Relaxed structures from a DFT study of Ta on Hf's site next to a vacancy of Zr in HfZrO4 (Pc)

They can include metastable forms and reference structures, such as a clean host or a free molecule. Learned potentials proposed many of the starting structures, and made any amorphous part.

A periodic cell (Hf23O96TaZr23, charge -4, net moment 1 μB), relaxed in DD-r2SCAN (20.5% exact exchange):
143
Lattice="-5.2573 -10.0683 5.0593 -5.2122 5.0342 -10.1186 5.2723 -5.0342 -10.1186" pbc="T T T"
Zr -0.093 -1.193 -17.711
O -1.313 0.139 -16.481
O -1.361 -4.875 -16.449
O -0.655 -2.238 -15.947
Hf -2.392 -6.188 -15.177
Ta 0.307 -3.802 -15.062
Hf -2.326 -1.19 -15.096
O -1.345 0.377 -14.032
O -3.796 -5.228 -13.924
O -1.164 -4.872 -13.925
O -3.855 -0.25 -13.916
O -4.526 -7.899 -13.392
O -1.891 -7.205 -13.371
O 0.766 -3.011 -13.446
O -2.002 -2.226 -13.426
O -4.592 -2.922 -13.326
Zr -2.72 -3.821 -12.653
Zr 2.457 -3.842 -12.654
Zr -2.689 1.117 -12.663
Zr -2.759 -8.884 -12.639
Zr -5.375 -6.218 -12.634
Zr -0.117 -6.198 -12.646
O -3.988 -10.245 -11.415
O -1.366 -9.864 -11.37
O -4 -5.218 -11.363
O 1.27 -5.239 -11.376
O 3.894 -4.854 -11.391
O -1.345 -4.818 -11.361
O -3.999 -0.182 -11.394
O -1.424 0.288 -11.291
O -3.314 -7.841 -10.875
O -5.922 -7.217 -10.812
O -0.678 -7.203 -10.808
O 1.967 -2.9 -10.779
O -3.288 -2.841 -10.806
O -5.921 -2.173 -10.805
O -3.329 2.208 -10.813
O -0.657 -2.127 -10.308
Hf -2.424 -11.21 -10.111
Hf -5.051 -8.949 -10.055
Hf 0.212 -8.893 -10.114
Hf -2.419 -6.199 -10.108
Hf 2.826 -6.188 -10.137
Hf -5.022 -3.855 -10.115
Hf 0.216 -3.834 -10.069
Hf -2.361 -1.138 -10.123
Hf -5.024 1.169 -10.138
O -3.658 -10.082 -8.98
O -1.105 -9.905 -8.857
O -3.8 -5.209 -8.85
O 4.065 -4.851 -8.884
O -6.42 -4.829 -8.859
O -3.808 -0.188 -8.859
O -6.405 0.185 -8.866
O 1.45 -5.24 -8.849
O -1.19 -4.828 -8.828
O -1.191 0.227 -8.816
O -1.907 -12.221 -8.307
O -4.547 -7.873 -8.296
O 0.714 -7.901 -8.304
O -1.903 -7.19 -8.306
O 3.341 -7.204 -8.343
O -4.555 -2.877 -8.279
O -7.153 -2.154 -8.297
O -4.522 2.158 -8.343
O -7.183 -7.123 -8.237
O 0.708 -2.952 -8.162
O -2.015 -2.074 -8.094
Zr -0.113 -11.245 -7.587
Zr -2.778 -8.931 -7.57
Zr 2.509 -8.87 -7.561
Zr -5.385 -6.216 -7.564
Zr -0.134 -6.21 -7.572
Zr -7.994 -3.857 -7.594
Zr 2.51 -3.877 -7.558
Zr -2.77 -3.843 -7.558
Zr -0.16 -1.209 -7.615
Zr -5.368 -1.148 -7.57
Zr -2.76 1.178 -7.592
O 1.26 -10.268 -6.315
O -3.852 -10.205 -6.277
O -1.308 -9.855 -6.329
O -9.245 -5.215 -6.338
O -4.015 -5.189 -6.306
O 1.246 -5.222 -6.31
O -6.632 -4.825 -6.306
O -1.388 -4.843 -6.301
O -4.006 -0.149 -6.293
O -1.374 0.203 -6.304
O -0.702 -12.245 -5.782
O 1.894 -7.882 -5.786
O -3.355 -7.826 -5.781
O -8.563 -2.848 -5.782
O -5.933 -2.184 -5.759
O -3.326 2.239 -5.837
O -5.927 -7.192 -5.74
O -0.704 -7.202 -5.741
O -3.325 -2.866 -5.702
O 1.953 -2.877 -5.717
O -0.672 -2.169 -5.712
Hf 0.182 -13.932 -5.079
Hf -2.464 -11.214 -5.106
Hf -5.062 -8.994 -5.141
Hf 0.196 -8.903 -5.057
Hf -7.669 -6.219 -5.066
Hf -2.449 -6.207 -5.052
Hf -2.422 -1.169 -5.067
Hf -5.072 -3.861 -5.033
Hf 0.205 -3.88 -5.05
O -3.849 -10.294 -3.787
O -1.23 -9.889 -3.81
O -9.06 -5.211 -3.825
O -3.829 -5.234 -3.791
O -6.441 -4.852 -3.79
O -1.217 -4.836 -3.79
O -3.819 -0.323 -3.775
O -1.202 0.187 -3.803
O -1.938 -12.231 -3.22
O -4.55 -7.927 -3.245
O -7.177 -7.176 -3.235
O -1.953 -7.192 -3.232
O -4.571 -2.915 -3.196
O 0.703 -2.89 -3.242
O -1.922 -2.17 -3.235
Zr -2.797 -8.911 -2.539
Zr -5.392 -6.241 -2.533
Zr -0.153 -6.219 -2.537
Zr -2.778 -3.859 -2.527
Zr -0.145 -1.196 -2.539
O -4.024 -10.273 -1.264
O -1.403 -9.878 -1.256
O -1.406 -4.855 -1.257
O -4.017 -5.235 -1.249
O -3.327 -7.9 -0.704
O -5.937 -7.214 -0.713
O -3.325 -2.861 -0.704
O -0.722 -2.188 -0.73
Hf -2.434 -11.255 0.018
Hf -5.074 -8.912 -0.013
Hf -2.442 -6.207 0.007
O -3.838 -10.249 1.247
O -3.794 -5.205 1.268
O -4.552 -7.908 1.797

A periodic cell (Hf23O96TaZr23, charge -1), relaxed in r2SCAN:
143
Lattice="-5.2808 -10.1022 5.078 -5.2348 5.0511 -10.1561 5.2962 -5.0511 -10.1561" pbc="T T T"
Zr -0.104 -1.179 -17.746
O -1.366 -4.843 -16.481
O -1.349 0.221 -16.458
O -0.666 -2.178 -15.937
Hf -2.448 -6.207 -15.239
Hf 0.214 -3.89 -15.222
Hf -2.417 -1.195 -15.195
O -3.661 -5.062 -14.093
O -1.099 -4.918 -13.959
O -3.79 -0.173 -13.957
O -3.812 -10.035 -13.935
O -1.176 0.206 -13.929
O -5.42 -7.672 -13.55
O -2.031 -7.222 -13.412
O 0.73 -2.878 -13.412
O -4.547 -2.849 -13.412
O -1.889 -2.18 -13.421
Zr -0.103 -6.228 -12.683
Zr -2.782 -3.919 -12.67
Zr 2.525 -3.832 -12.674
Zr -0.127 -1.188 -12.675
Zr -2.758 1.198 -12.659
Zr -2.653 -8.928 -12.579
O -3.991 -10.3 -11.415
O -1.348 -9.942 -11.416
O 1.266 -5.254 -11.403
O -3.882 -5.184 -11.365
O 3.874 -4.876 -11.405
O -1.307 -4.837 -11.412
O -4.019 -0.153 -11.4
O -1.378 0.191 -11.392
O -0.747 -7.284 -10.925
O -3.353 -2.793 -10.872
O 1.929 -2.845 -10.872
O -5.959 -2.215 -10.861
O -3.352 -7.924 -10.845
O -0.682 -2.176 -10.834
O -3.328 2.21 -10.828
O -6.014 -7.193 -10.414
Hf -2.444 -11.298 -10.171
Hf 0.211 -8.925 -10.169
Hf 2.83 -6.257 -10.152
Hf -2.46 -6.174 -10.198
Hf -5.045 -3.957 -10.209
Hf 0.229 -3.868 -10.153
Hf -5.06 -8.917 -10.106
Hf -2.435 -1.175 -10.138
Hf -5.07 1.178 -10.143
O -3.822 -10.295 -8.891
O -1.194 -9.908 -8.932
O -3.834 -5.269 -8.86
O 1.443 -5.264 -8.877
O 4.056 -4.958 -8.893
O -1.183 -4.85 -8.882
O -3.808 -0.174 -8.871
O -6.428 0.174 -8.877
O -1.181 0.213 -8.87
O -6.453 -4.85 -8.842
O -1.927 -12.28 -8.412
O 0.7 -7.926 -8.377
O -4.532 2.227 -8.362
O 3.35 -7.257 -8.342
O -1.932 -7.206 -8.335
O -4.543 -2.889 -8.349
O 0.835 -2.866 -8.317
O -7.205 -2.163 -8.312
O -1.889 -2.178 -8.328
O -4.579 -7.98 -8.236
O -7.293 -7.129 -8.229
Zr -0.134 -11.273 -7.677
Zr -2.764 -8.907 -7.623
Zr 2.481 -8.928 -7.604
Zr -0.158 -6.256 -7.59
Zr -5.42 -6.244 -7.6
Zr -8.043 -3.867 -7.587
Zr -2.782 -3.879 -7.611
Zr 2.507 -3.943 -7.61
Zr -5.4 -1.209 -7.608
Zr -0.124 -1.177 -7.616
Zr -2.76 1.184 -7.607
O 1.219 -10.299 -6.378
O -1.371 -9.92 -6.406
O -4.002 -10.289 -6.331
O -9.308 -5.25 -6.324
O -4.04 -5.241 -6.329
O 1.246 -5.178 -6.328
O -6.676 -4.852 -6.297
O -1.399 -4.861 -6.322
O -4.028 -0.193 -6.328
O -1.385 0.181 -6.332
O -0.794 -12.317 -5.978
O -3.333 -7.915 -5.769
O 1.905 -7.856 -5.846
O -0.7 -7.24 -5.776
O -3.336 -2.854 -5.787
O 1.984 -2.749 -5.769
O -5.986 -2.204 -5.792
O -0.688 -2.195 -5.78
O -3.35 2.179 -5.798
O -5.992 -7.23 -5.739
O -8.688 -2.842 -5.75
Hf 0.063 -13.935 -5.119
Hf -2.38 -11.197 -5.105
Hf -5.072 -8.931 -5.08
Hf -2.431 -6.245 -5.058
Hf -5.082 -3.879 -5.077
Hf 0.183 -3.869 -5.055
Hf -2.435 -1.173 -5.067
Hf 0.184 -8.977 -5.009
Hf -7.737 -6.184 -5.041
O -1.364 -9.77 -3.915
O -3.849 -10.373 -3.798
O -3.821 -5.236 -3.817
O -6.431 -4.872 -3.787
O -1.185 -4.85 -3.808
O -3.786 -0.166 -3.801
O -1.155 0.172 -3.804
O -1.644 -12.484 -3.44
O -4.559 -7.975 -3.265
O -4.587 -2.879 -3.27
O -1.942 -2.174 -3.259
O -7.235 -7.176 -3.225
O -1.963 -7.169 -3.209
O 0.68 -2.894 -3.249
Zr -2.729 -8.981 -2.55
Zr -5.378 -6.276 -2.545
Zr -0.153 -6.243 -2.512
Zr -2.781 -3.883 -2.543
Zr -0.139 -1.194 -2.533
O -4.022 -10.312 -1.25
O -4.044 -5.239 -1.273
O -1.418 -4.858 -1.245
O -1.516 -9.91 -1.115
O -3.38 -7.887 -0.714
O -5.993 -7.26 -0.727
O -3.371 -2.864 -0.733
O -0.737 -2.205 -0.725
Ta -2.379 -11.267 0.015
Hf -5.066 -8.933 -0.012
Hf -2.448 -6.251 -0.006
O -3.784 -10.316 1.237
O -3.842 -5.237 1.236
O -4.578 -7.962 1.806

A periodic cell (Hf23O96TaZr23, charge -3), relaxed in r2SCAN:
143
Lattice="-5.2808 -10.1022 5.078 -5.2348 5.0511 -10.1561 5.2962 -5.0511 -10.1561" pbc="T T T"
O -1.321 -4.828 -16.452
O -1.403 0.241 -16.403
O -0.692 -2.324 -15.586
Hf -2.414 -6.234 -15.228
Ta 0.231 -3.855 -15.193
Hf -2.379 -1.142 -15.238
O -3.765 -5.21 -13.958
O -1.107 -4.825 -13.972
O -3.786 -0.19 -13.971
O -1.149 0.186 -13.934
O -4.545 -7.898 -13.41
O -1.896 -7.194 -13.412
O 0.693 -2.954 -13.393
O -4.549 -2.874 -13.399
O -1.964 -2.107 -13.281
Zr -2.768 -8.958 -12.674
Zr -5.388 -6.24 -12.67
Zr -0.107 -6.245 -12.672
Zr 2.537 -3.879 -12.681
Zr -2.76 -3.841 -12.662
Zr -0.127 -1.194 -12.683
Zr -2.752 1.179 -12.687
O 3.92 -4.889 -11.473
O -3.854 -10.253 -11.364
O -1.298 -9.88 -11.419
O -4.024 -5.209 -11.404
O 1.259 -5.218 -11.415
O -1.385 -4.862 -11.414
O -4.005 -0.173 -11.392
O -1.365 0.193 -11.406
O -3.355 -7.853 -10.88
O 1.945 -2.851 -10.869
O -5.954 -2.198 -10.859
O -3.3 2.205 -10.888
O -5.945 -7.236 -10.849
O -0.693 -7.226 -10.841
O -3.328 -2.865 -10.82
O -0.676 -2.192 -10.835
Hf -2.445 -11.234 -10.184
Hf -5.059 -9.02 -10.234
Hf 0.219 -8.926 -10.15
Hf -2.444 -6.226 -10.157
Hf -2.425 -1.166 -10.152
Hf 2.899 -6.22 -10.094
Hf -5.081 -3.88 -10.138
Hf 0.216 -3.887 -10.14
Hf -5.041 1.247 -10.073
O 3.902 -4.676 -9.003
O -3.841 -10.333 -8.863
O -1.211 -9.923 -8.897
O -3.825 -5.255 -8.884
O 1.387 -5.298 -8.882
O -6.45 -4.874 -8.878
O -1.202 -4.853 -8.886
O -3.802 -0.297 -8.853
O -6.435 0.14 -8.887
O -1.184 0.194 -8.896
O 3.266 -7.324 -8.466
O -4.466 2.08 -8.388
O -1.94 -12.262 -8.302
O -4.558 -7.956 -8.34
O 0.649 -7.975 -8.301
O -7.193 -7.215 -8.327
O -1.944 -7.214 -8.327
O -4.572 -2.918 -8.31
O 0.729 -2.893 -8.342
O -7.184 -2.184 -8.335
O -1.91 -2.184 -8.336
Zr -0.139 -11.294 -7.593
Zr -2.788 -8.93 -7.618
Zr 2.529 -8.88 -7.616
Zr -5.398 -6.264 -7.617
Zr -0.139 -6.241 -7.622
Zr -8.054 -3.873 -7.608
Zr -2.771 -3.876 -7.622
Zr 2.556 -3.931 -7.623
Zr -5.397 -1.189 -7.615
Zr -0.135 -1.189 -7.628
Zr -2.851 1.25 -7.624
O -9.296 -5.251 -6.369
O -4.028 -10.291 -6.327
O 1.237 -10.29 -6.318
O -1.394 -9.91 -6.328
O -4.021 -5.244 -6.33
O 1.238 -5.239 -6.343
O -6.662 -4.853 -6.328
O -1.397 -4.863 -6.332
O -4.08 -0.141 -6.3
O -1.396 0.17 -6.349
O -0.699 -12.297 -5.765
O -3.325 -7.912 -5.784
O 1.939 -7.886 -5.789
O -5.946 -7.239 -5.787
O -0.696 -7.236 -5.767
O -8.615 -2.819 -5.838
O -3.345 -2.834 -5.819
O 1.912 -2.843 -5.765
O -5.971 -2.189 -5.781
O -0.707 -2.199 -5.802
O -3.365 2.128 -5.655
Hf -2.425 -11.293 -5.058
Hf -5.079 -8.931 -5.076
Hf 0.21 -8.92 -5.075
Hf -7.716 -6.205 -5.058
Hf -2.431 -6.226 -5.069
Hf -5.07 -3.876 -5.084
Hf 0.206 -3.873 -5.09
Hf -2.437 -1.161 -5.1
Hf 0.179 -14.035 -5.012
O -8.95 -5.064 -3.927
O -3.827 -10.281 -3.819
O -1.179 -9.897 -3.807
O -3.788 -5.218 -3.805
O -6.385 -4.871 -3.807
O -1.171 -4.863 -3.81
O -3.826 -0.188 -3.82
O -1.198 0.195 -3.841
O -4.553 -7.93 -3.269
O -1.933 -7.213 -3.25
O -4.56 -2.87 -3.28
O 0.702 -2.892 -3.27
O -1.932 -2.168 -3.311
O -1.965 -12.205 -3.197
O -7.176 -7.189 -3.247
Zr -0.148 -1.178 -2.563
Zr -2.775 -8.922 -2.542
Zr -5.39 -6.224 -2.536
Zr -0.142 -6.21 -2.515
Zr -2.764 -3.844 -2.515
O -4.044 -10.286 -1.276
O -1.431 -4.887 -1.26
O -1.417 -9.899 -1.243
O -4.021 -5.249 -1.248
O -3.397 -2.832 -0.757
O -0.737 -2.224 -0.788
O -3.363 -7.906 -0.723
O -6.019 -7.251 -0.728
Hf -2.452 -11.294 -0.006
Hf -5.105 -8.93 -0.03
Hf -2.46 -6.221 0.006
O -3.852 -10.288 1.241
O -3.844 -5.237 1.268
O -4.598 -7.927 1.787

A periodic cell (Hf23O96TaZr23, charge -4, net moment 1 μB), relaxed in r2SCAN:
143
Lattice="-5.2808 -10.1022 5.078 -5.2348 5.0511 -10.1561 5.2962 -5.0511 -10.1561" pbc="T T T"
Zr -0.09 -1.199 -17.781
O -1.371 -4.89 -16.508
O -1.323 0.133 -16.538
O -0.648 -2.254 -15.993
Hf -2.403 -6.208 -15.236
Hf -2.336 -1.195 -15.152
Ta 0.317 -3.811 -15.113
O -1.343 0.377 -14.081
O -3.806 -5.246 -13.974
O -1.162 -4.88 -13.985
O -3.865 -0.253 -13.968
O 0.761 -3.011 -13.496
O -2.007 -2.229 -13.475
O -4.549 -7.927 -13.443
O -1.903 -7.224 -13.421
O -4.612 -2.931 -13.379
Zr -2.77 -8.912 -12.689
Zr -5.397 -6.239 -12.683
Zr -0.118 -6.216 -12.696
Zr 2.471 -3.858 -12.706
Zr -2.732 -3.832 -12.7
Zr -2.699 1.119 -12.712
O -4.008 -10.28 -11.454
O -1.374 -9.895 -11.409
O 1.274 -5.258 -11.413
O -4.022 -5.236 -11.401
O 3.909 -4.869 -11.43
O -1.354 -4.836 -11.402
O -4.017 -0.183 -11.432
O -1.428 0.287 -11.332
O -3.329 -7.865 -10.913
O -5.949 -7.247 -10.851
O -0.681 -7.23 -10.845
O 1.973 -2.903 -10.82
O -3.307 -2.846 -10.846
O -5.948 -2.184 -10.844
O -3.342 2.218 -10.85
O -0.67 -2.148 -10.372
Hf -2.433 -11.244 -10.151
Hf 0.214 -8.921 -10.155
Hf 2.84 -6.208 -10.177
Hf -5.043 -3.868 -10.154
Hf -2.368 -1.144 -10.164
Hf -5.043 1.173 -10.178
Hf -5.072 -8.982 -10.095
Hf -2.428 -6.221 -10.148
Hf 0.221 -3.848 -10.109
O -3.675 -10.122 -9.011
O -1.108 -9.934 -8.889
O 1.463 -5.261 -8.879
O -3.812 -5.229 -8.882
O 4.088 -4.864 -8.915
O -6.443 -4.844 -8.891
O -1.19 -4.843 -8.86
O -3.82 -0.194 -8.889
O -6.428 0.188 -8.898
O -1.189 0.226 -8.851
O 3.353 -7.226 -8.372
O -4.546 2.161 -8.374
O -1.92 -12.259 -8.341
O -4.571 -7.904 -8.327
O 0.713 -7.93 -8.335
O -1.917 -7.213 -8.336
O -7.217 -7.147 -8.269
O -4.577 -2.887 -8.311
O -7.187 -2.16 -8.328
O 0.71 -2.959 -8.199
O -2.02 -2.083 -8.133
Zr -0.114 -11.283 -7.617
Zr -2.789 -8.961 -7.6
Zr 2.52 -8.901 -7.593
Zr -5.407 -6.237 -7.594
Zr -0.134 -6.231 -7.602
Zr -8.028 -3.871 -7.624
Zr -2.781 -3.857 -7.588
Zr 2.523 -3.89 -7.588
Zr -0.158 -1.211 -7.641
Zr -5.391 -1.15 -7.598
Zr -2.771 1.183 -7.624
O -9.288 -5.233 -6.357
O 1.26 -10.303 -6.335
O -3.876 -10.242 -6.3
O -1.318 -9.887 -6.349
O -4.036 -5.206 -6.325
O 1.246 -5.239 -6.33
O -1.398 -4.858 -6.32
O -6.663 -4.84 -6.326
O -4.027 -0.143 -6.306
O -1.382 0.204 -6.325
O -3.341 2.248 -5.856
O -0.707 -12.289 -5.802
O -3.371 -7.85 -5.801
O 1.905 -7.905 -5.806
O -5.953 -7.22 -5.76
O -0.707 -7.229 -5.76
O -8.601 -2.854 -5.802
O -5.96 -2.192 -5.777
O -3.341 -2.867 -5.724
O 1.96 -2.883 -5.737
O -0.677 -2.18 -5.732
Hf -5.082 -9.024 -5.162
Hf 0.183 -13.979 -5.101
Hf -2.474 -11.252 -5.128
Hf 0.199 -8.932 -5.078
Hf -7.7 -6.239 -5.086
Hf -2.458 -6.228 -5.073
Hf -5.092 -3.871 -5.053
Hf 0.206 -3.893 -5.07
Hf -2.43 -1.17 -5.085
O -3.862 -10.331 -3.802
O -1.23 -9.92 -3.823
O -3.84 -5.255 -3.804
O -9.096 -5.232 -3.838
O -6.465 -4.865 -3.803
O -1.217 -4.85 -3.803
O -3.838 -0.332 -3.783
O -1.202 0.188 -3.816
O -4.573 -7.955 -3.258
O 0.704 -2.903 -3.254
O -1.95 -12.27 -3.233
O -7.211 -7.198 -3.249
O -1.963 -7.215 -3.246
O -4.594 -2.928 -3.207
O -1.932 -2.176 -3.247
Zr -2.807 -8.941 -2.551
Zr -5.415 -6.261 -2.545
Zr -0.153 -6.239 -2.548
Zr -2.79 -3.871 -2.537
Zr -0.143 -1.201 -2.55
O -4.045 -10.308 -1.264
O -1.413 -9.911 -1.256
O -4.038 -5.253 -1.25
O -1.415 -4.87 -1.258
O -3.342 -7.923 -0.705
O -5.965 -7.241 -0.714
O -3.339 -2.869 -0.702
O -0.725 -2.198 -0.73
Hf -2.443 -11.294 0.017
Hf -5.096 -8.941 -0.015
Hf -2.452 -6.228 0.005
O -3.851 -10.286 1.252
O -3.808 -5.227 1.273
O -4.577 -7.937 1.803
